First-principles data

When PdCuZn2 in Pmmn, no. 59 is calculated with PET-OMat-S (machine-learned potential), the VRH shear modulus G is 31.30 GPa, the E_Hill is 86.56 GPa, the Poisson's ratio (Hill) is 0.383, the isotropic aggregate VP is 4.269 km s⁻¹, the transverse acoustic velocity vT in polycrystalline form is 1.861 km s⁻¹ and the θD^el is 260.8 K.
We ran PET-MAD-S 1.6 (machine-learned potential) on InAl3P3Bi in P3m1, no. 156 and found that its mean atomic volume is 24.4 Å^3/atom.